First-principles data

At the r2SCAN level, a (0 1 0)-oriented Nb3AsP2 surface (space group No. 43) (film thickness 7.1 Å) shows a VBM depth below vacuum of 4.06 eV.
According to r2SCAN, Sc2S3 (space group C2/c) has a volume per atom of 21.3 Å³ per atom.
According to HSE06+D3, ScTeCl (space group Pmmn) has a cell length a of 3.883 Å, a lattice constant b of 5.804 Å, a lattice parameter c of 7.748 Å, a density of 3.956 g cm⁻³, an average nearest-neighbour interatomic distance of 2.645 Å and a mean nearest-neighbour (NN) distance of tellurium for a coordination number of 4 of 2.907 Å.
At the HSE06 level, ZrTi3C2S2 (space group P3m1) shows a N(E) within ~0.2 eV of EF of 0.197 states/eV per atom.
According to r²SCAN+rVV10, a (1 0 0)-oriented HfNiSi3 surface (space group No. 65) (film thickness 7.7 Å) has a N(E) within ~0.2 eV of EF of 0.354 states/eV per atom.
According to TPSS, ordered YSb2O4Br0.5Cl0.5 (space group No. 139) has a volume per atom of 15.9 Å³ per atom.
At the HSE06 level, a (0 1 0)-oriented CdHg2S2Se surface (space group No. 36) (film thickness 10.9 Å) shows a computed Eg (direct) of 1.486 eV.
At the HISS level, a (1 0 0)-oriented Fr4OCl2 surface (space group No. 139) (film thickness 8.7 Å) shows a computed Eg (direct) of 1.505 eV.
At the r2SCAN level, Mg2NiS4 (space group No. 65) shows a me* of 0.41 m₀.
At the HSE06 level, a neutral Sn vacancy in In5Sn2Bi4 (space group P2/m) (33-atom cell, from the pure elements) (remark: doubtful: it includes the strain energy of another functional's geometry) shows an E_form of -0.12 eV.
According to PBEsol, a (0 1 0)-oriented ordered CdS0.6Se0.2Te0.2 surface (space group No. 44) (film thickness 8.5 Å) has an E_surf of 0.34 J m⁻².
According to r2SCAN, VPd2NiGe2 (space group No. 11) has a cell length a of 6.870 Å, a lattice constant b of 3.437 Å, a lattice parameter c of 7.864 Å, a density of 9.194 g cm⁻³, an average nearest-neighbour interatomic distance of 2.469 Å and a conventional-cell β of 114.5 °.